{"compound": "Ba3PbO5", "space_group": "#215", "method": "r²SCAN", "V/N [Å3/atom]": 21}
{"compound": "CuAsF5", "space_group": "#15", "system": "Cl_F (next to 1 As), sublattice concentration 1/20", "method": "LDA", "remark": "not the ground state", "net magnetic moment of the simulation cell (spin only) [Bohr magnetons]": 0.000, "maximum atom-resolved spin moment [Bohr magnetons]": 0.000}